First-principles data

Formula & Space group & Method & Enthalpy of formation [eV atom⁻¹] \\
\hline
Hf$_3$Se$_2$ & I4/mmm & vdW-DF2 & -0.83 \\
AgZr$_2$As$_4$ & P-4m2 & PET-OMat-S (machine-learned potential) & -0.65 \\
Ca3MgRh4N4 & I-42m & PET-MAD-S 1.6 (machine-learned potential) & -0.65 \\
In$_2$BAl$_2$N$_5$ & R3m & r²SCAN & -0.55 \\
Cd$_4$MgTeS$_4$ & Imm2 & r²SCAN & -0.89 \\
Zn$_2$OS & Pmmn & HSE06 & -1.01 \\
Ag$_3$PdHf$_2$ & P4mm & GGA-PBEsol & -0.29 \\
La4Pb3GeO4 & I4mm & GAM & -1.82 \\